Computed values

Mo at the hcp Ru Σ7(0001) twist boundary, with 0.75 solute atoms per square nanometre
functional: RPBE
remark: the same calculation in r2SCAN missed its lab check
segregation energy from its most stable site in bulk Ru (negative if bound) (most stable site): -0.12 eV